Computed values

- ordered CaHf₀.₅Zr₁.₅Ir₂ in C222: r²SCAN volume 22 Å³/atom
- BaLaPt₂Bi₂ in P3̄m1, with the lattice vectors of BaLaNi₂Bi₂: PBEsol lowest optical phonon at the zone centre (negative if imaginary) 48.33 cm⁻¹
- La₃YS₈ in P1: PBEsol electron effective mass 0.46 m_e
- HfTiZrNi₄Sb₄ in I4̄: PET-OMat-S (machine-learned potential) bulk modulus 104 GPa
- ZnInGaTe2S2 in P1: SOGGA hole mass (harmonic mean over directions) 0.218 m_e, energy of mixing from ZnInGaTe4 and ZnInGaS4 in the I-4 structure 20.97 meV/atom
- Sc2CoRu2Ir in C2/m: PBEsol+SOC magnetic moment 0.1 μB/atom
- CaLuS2 in P4/mmm: PET-MAD-S 1.6 (machine-learned potential) shear modulus (Hill average) 45.45 GPa, Young's modulus (Hill average) 115.1 GPa, elastic constant C11 135.1 GPa, elastic constant C12 83.54 GPa, elastic constant C13 27.19 GPa, elastic constant C33 191.4 GPa
- h-BN, uniaxially strained by +0.75% along [11̄00]: r2SCAN+rVV10 lowest optical phonon at the zone centre (negative if imaginary) 52.67 cm⁻¹